DFT results

We ran MACE-MPA-0+D3(BJ) (machine-learned potential) on a neutral Se vacancy (next to 1 Cd and 3 Zn) in Cd3Zn4Se7 (space group R3) (28-atom cell, from the pure elements) and found that its formation energy is 3.31 eV.
We ran LAK on a neutral P vacancy in MgCuPI (space group Pmm2) (32-atom cell, from the pure elements) (remark: doubtful: it includes the strain energy of another functional's geometry) and found that its formation energy is 1.02 eV.
We ran HSE06 on mercury at the gallium position (HgGa) in GaAl3PAs3 (space group No. 25) (1 in every 4 substituted) (remark: doubtful: it includes the strain energy of another functional's geometry) and found that its substitution energy is 2.19 eV.
When a (001)-oriented IrBi2 surface (space group No. 12) (11.4 Å thin film) is calculated with HSE06, the density of states within about 0.2 eV of the Fermi level is 0.392 states/eV per atom.
We ran HSE06 on a neutral gallium-site vacancy (v_Ga) in V3GaC2 (space group No. 194) (48-atom supercell) and found that its density of states within about 0.4 eV of the Fermi level is 0.395 states/eV per atom.
When a (001)-oriented TiPd2 surface (space group No. 139) (8.6 Å thin film) is calculated with HSE06 (remark: doubtful: it includes the strain energy of another functional's geometry), the surface energy is 1.74 J/m2.
When ordered Hf0.25Ti0.75Se2 (space group No. 1) is calculated with SevenNet-l3i5+D3(BJ) (machine-learned potential), the bulk modulus is 71 GPa.
When the (10-10) surface of AuSn2Sb (space group R-3m) (7.3 Å film) is calculated with HSE06 (remark: doubtful: it includes the strain energy of another functional's geometry), the surface energy is 0.32 J/m2.
When a (001)-oriented ZrCoGe surface (space group No. 62) (10.7 Å thin film) is calculated with r2SCAN, the mean distance to the nearest neighbour is 2.474 Å, the distance between the film's outermost nuclei is 9.424 Å and the shortest distance between two atoms is 2.299 Å.
When Sn2PtSe6 (space group C2/m) is calculated with r²SCAN+rVV10, the formation energy is -0.46 eV/atom.
When neutral silver on the indium site (AgIn) in SrAgIn2 (space group No. 63) (supercell size: 32 atoms, reference: pure elements) is calculated with HSE06 (remark: doubtful: it includes the strain energy of another functional's geometry), the formation energy is 0.45 eV.
We ran r2SCAN on CsRb3Ca2H8 (space group No. 38) and found that its hole mass (harmonic mean over directions) is 1.450 m_e and its energy of mixing from Cs2CaH4 and Rb2CaH4 in the I4/mmm structure is 3.028 meV/atom.
We ran r2SCAN on La2PdZn4Ga3 (space group No. 115) and found that its density of states within about 0.4 eV of the Fermi level is 0.411 states/eV per atom.
We ran r²SCAN+D3(BJ)-ATM on a 2D form of SnGeSSe3 (space group No. 11) (1 monolayer) and found that its cleavage energy is 0.24 J/m2.
When HfSbTe (space group No. 71) is calculated with WC+SOC, the density of states within about 0.2 eV of the Fermi level is 0.127 states/eV per atom.
When Si substituting for Ge (10-fold site) in ScFe6Ge4 (space group R-3m) (1 in 16) is calculated with MACE-MPA-0 (machine-learned potential) (remark: not the ground state), the substitution energy is -0.57 eV.